AsFe$_{2}$S$_{3}$ in Pm, No. 6 was studied in DFT-r2SCAN, where its calculated energy gap equals 0.00 eV.
Within DFT-r2SCAN, La$_{4}$OZn$_{2}$ in I4/mmm, No. 139 is found to have a cell volume per atom of 27.0 Å^3/atom.
Within r2SCAN+rVV10, In$_{2}$Mg$_{2}$S$_{5}$ (01$\bar{1}$1) in P3m1, No. 156 is found to have a surface energy of 0.54 J/m2.
A Bi-for-Te substitution (BiTe) in Cd$_{3}$MgTe$_{4}$ in Amm2, No. 38 was studied in the study of a defect (r2SCAN+rVV10, along one configuration coordinate), where its FWHM of the defect emission band at 300 K equals 0.27 eV and its Huang-Rhys factor of the defect equals 16.1.
RuSiZr (11$\bar{2}$1) in P$\bar{6}$2m, No. 189 was studied in the study of adsorption in HSE06+D4 (starting from r2SCAN's structures), where its E$_{ads}$(H) from HSE06+D4 equals -1.42 eV.
HfMoNi$_{6}$ (0 1 0) in Pmm2, No. 25 (treated as non-magnetic) was studied in DFT-r2SCAN, where its surface energy equals 2.35 J/m2.
Within DFT-r2SCAN, pyroxene-type BiGaO$_{3}$ (0 1 2) is found to have a r2SCAN-calculated energy of nondissociative adsorption of H$_{2}$ of -0.06 eV.
O$_{10}$Sn$_{4}$Ti in P4$_{2}$/mnm, No. 136 was studied in DFT-r2SCAN, where its cell volume per atom equals 11.8 Å^3/atom.
Within r2SCAN+rVV10, against HSE06's band edges, a Si-for-Se substitution (SiSe) in Ag$_{2}$In$_{2}$SSe$_{3}$ in C2, No. 5 is found to have a donor ionisation energy (E$_{C}$ − E$_{D}$) of 1.02 eV, an acceptor CTL w.r.t. VBM of 0.78 eV and an ionization energy of the deepest defect level, measured from the nearer band edge of 0.38 eV.
Within r2SCAN with independent particles and HSE06's gap, at long wavelengths, Ag$_{2}$GeS$_{3}$ in Cmc2$_{1}$, No. 36 (gap: HSE06, wavelength: 589, thickness: 500) is found to have an independent-particle refractive index in the long-wavelength limit of 2.59 and a Δn(ω→0) in the IPA of 0.074.
Within band alignment (HSE06, as a correction to r2SCAN+rVV10), AsBi$_{3}$Te$_{6}$ (0001) in R3m, No. 160 (remark: from the mean of two unlike faces) is found to have a HSE06 driving force for photocatalytic H₂ evolution at pH 7 of -0.31 eV, an OER driving force of photogenerated holes at pH 7 from HSE06 of -0.46 eV and a lesser of the H₂ and O₂ evolution margins in neutral water at the lowest-energy facet with the HSE06 hybrid functional of -0.46 eV.
Sc17OsMo3O36 in P1 was studied in r2SCANh, where its density ρ equals 4.72 g/cm3 and its E$_{compound}$ − E$_{competing}$ phases equals 39 meV atom⁻¹.
Within DFT-r2SCAN, Ag8Cu8Hg7MnGe8S32 in I-4 is found to have a calculated energy gap of 0.34 eV.
A P interstitial defect (P$_\text{i}$) in Fe$_{2}$MnSn$_{3}$ in Cmmm, No. 65 was studied in DFT-r2SCAN, where its E$_{b}$ of one added P atom equals -0.74 eV, its effective volume of one added phosphorus atom equals 10.3 Å^3 and its change in total magnetic moment of the cell on adding one P atom equals 1.39 μ_B.
Within r2SCAN+rVV10, BeHg$_{2}$Te$_{3}$ in Cmc2$_{1}$, No. 36 is found to have a cell volume per atom of 29.8 Å^3/atom.
The (023) surface of Zr4AlC2 in Cmcm was studied in DFT-PBEsol, where its surface energy equals 2.01 J/m2.